{"compound": "HfTi5C3", "space_group": "No. 157", "method": "DFT-PBEsol", "bulk elastic modulus [GPa]": 138}
{"compound": "BeZn3SSe3", "space_group": "P3m1", "method": "DFT-PBEsol", "bulk elastic modulus [GPa]": 71}
{"compound": "MoNiGa", "space_group": "I4mm", "method": "DFT-HSE06", "bulk elastic modulus [GPa]": 209}
{"compound": "Sr2RuH6", "space_group": "No. 225", "method": "DFT-PBEsol", "bulk elastic modulus [GPa]": 53}
{"compound": "YZrZn6", "space_group": "No. 187", "method": "MACE-MPA-0 (machine-learned potential)", "bulk elastic modulus [GPa]": 75}
{"compound": "SnHfO3", "space_group": "No. 11", "method": "DFT-PBEsol", "bulk elastic modulus [GPa]": 91}
{"compound": "ordered Mg0.5Cd0.25Zn0.25Se", "space_group": "No. 38", "method": "PET-OMAD-S (machine-learned potential)", "bulk elastic modulus [GPa]": 50}
{"compound": "ordered Ge0.25Si0.75", "space_group": "No. 187", "method": "DFT-r2SCAN", "bulk elastic modulus [GPa]": 91}
{"compound": "V4C3O", "space_group": "No. 65", "method": "PET-OMAD-S (machine-learned potential)", "bulk elastic modulus [GPa]": 269}
{"compound": "La2Ru4ZnSi3", "space_group": "P-4m2", "method": "PET-OMat-S (machine-learned potential)", "bulk elastic modulus [GPa]": 139}
{"compound": "CsNaHgS2", "space_group": "No. 119", "method": "PET-OMat-S (machine-learned potential)", "bulk elastic modulus [GPa]": 20}
{"compound": "HfGeTe", "space_group": "No. 129", "method": "PET-OMAD-S (machine-learned potential)", "bulk elastic modulus [GPa]": 98}
{"compound": "pyrite-type osmium diselenide", "method": "PET-OMAD-S (machine-learned potential)", "bulk elastic modulus [GPa]": 160}
{"compound": "ordered SrAg4Zn0.5Hg0.5", "space_group": "No. 187", "method": "PET-OMat-S (machine-learned potential)", "bulk elastic modulus [GPa]": 56}
{"compound": "AuPdIn2", "space_group": "No. 6", "method": "SevenNet-0 (machine-learned potential)", "remark": "doubtful", "bulk elastic modulus [GPa]": 72}
{"compound": "ordered Sr2.5Ca0.5Ag2In", "space_group": "No. 12", "method": "DFT-PBEsol", "bulk elastic modulus [GPa]": 34}
{"compound": "CaNiGa6", "space_group": "No. 123", "method": "DFT-PBEsol", "bulk elastic modulus [GPa]": 77}
{"compound": "Zr4TiAg", "space_group": "P4/mmm", "method": "PET-OMat-S (machine-learned potential)", "bulk elastic modulus [GPa]": 93}
{"compound": "ordered CGe0.5Si3.5", "space_group": "No. 160", "method": "PET-OMAD-S (machine-learned potential)", "bulk elastic modulus [GPa]": 105}
{"compound": "Pt6CdAg3", "space_group": "Pm", "method": "DFT-r2SCAN", "bulk elastic modulus [GPa]": 194}
{"compound": "CsLaTe2", "space_group": "No. 160", "method": "DFT-PBEsol", "bulk elastic modulus [GPa]": 26}
{"compound": "CaAgSI", "space_group": "No. 166", "method": "PET-OMat-S+D3(BJ) (machine-learned potential)", "bulk elastic modulus [GPa]": 33}
{"compound": "CsAcSeTe", "space_group": "R3m", "method": "PET-OMat-S (machine-learned potential)", "bulk elastic modulus [GPa]": 24}
{"compound": "MoGeP", "space_group": "P4/nmm", "method": "DFT-PBEsol", "bulk elastic modulus [GPa]": 179}
{"compound": "MgLa2SiO6", "space_group": "R-3", "method": "DFT-PBEsol", "bulk elastic modulus [GPa]": 178}
{"compound": "Ca3MgSc2Ag6", "space_group": "I4mm", "method": "PET-OMAD-S (machine-learned potential)", "bulk elastic modulus [GPa]": 53}
{"compound": "ZrPtZn", "space_group": "No. 189", "method": "DFT-PBEsol", "bulk elastic modulus [GPa]": 164}
{"compound": "MnPb4", "space_group": "Im-3m", "method": "DFT-r2SCAN", "bulk elastic modulus [GPa]": 43}
{"compound": "LiFeHf2O6", "space_group": "R3", "method": "Hartree-Fock", "bulk elastic modulus [GPa]": 158}
{"compound": "Ta4Mo", "space_group": "No. 166", "method": "SevenNet-l3i5 (machine-learned potential)", "bulk elastic modulus [GPa]": 209}
{"compound": "Gd2B", "space_group": "No. 166", "method": "PET-OMat-S (machine-learned potential)", "bulk elastic modulus [GPa]": 35}
{"compound": "Nb3Ni", "space_group": "No. 223", "method": "DFT-PBEsol", "bulk elastic modulus [GPa]": 198}